DFT results

monoclinic ZrO2 (space group P21/c), Hf at the Zr position paired with Nb at the Zr position, charge -1, spin 1, about C1 symmetry, nucleus: O with 3 Zr at 2.14 to 2.22 Å and 1 Nb at 2.27 Å, 2.27 Å from the atom with the most spin by hybrid DFT (HSE06) -> ¹⁷O principal hyperfine coupling constant (smallest in magnitude) 0.26 MHz, ¹⁷O A-tensor eigenvalue of intermediate magnitude 1.13 MHz, largest-magnitude principal value of the ¹⁷O hyperfine tensor 3.78 MHz, core contribution to the ¹⁷O Fermi contact term 0.54 MHz
Nb_Ru substitutional defect in amorphous Ru50Zr50, mean over sites by PBEsol on r2SCAN geometries (remark: not checked against measurements; a learned potential made the glass; some hops differ from the host atom's; sites were chosen for an easy hop of the host's atom) -> solute–vacancy binding energy for an adjacent Ru vacancy (positive = attraction) -0.32 eV
clean GaAs(001)-c(4×4)α, reaction H2S(g) → SH* + H* (dissociative adsorption; SH goes to the Ga atom and H to the As atom) at the two atoms of one dimer (bare Ga and bare As), the dimer is the middle one of its block, 1.28 nm² cell by HSE06-D3(BJ)//r2SCAN+rVV10 (remark: r2SCAN+rVV10 missed its lab check on barriers) -> barrier height referenced to the adsorbed state 0.79 eV, energy of the transition state above the separated reactants 0.05 eV, barrier for the reverse reaction 0.90 eV
Nb(CH3)3Cl2* → Nb(CH3)3Cl* + Cl* step on NbSi2(10-12) with Si termination and 7.8 Cl per nm² preadsorbed, 1.53 nm² cell by harmonic transition-state theory on RPBE//rev-vdW-DF2 (remark: the surface itself rearranges; an adsorbed state may be short-lived; the layer has a lower arrangement that the search missed; the layer rearranges into a higher form than its reference, and a lower one may exist; may be too fast, as any rise to the separated fragments isn't counted; the reactant is unbound in this method, so this means little) -> log10 of the forward rate constant in s⁻¹ at 200 °C -51.7, log10 of the forward rate constant in s⁻¹ at 300 °C -41.1, log10 of the forward rate constant in s⁻¹ at 400 °C -33.7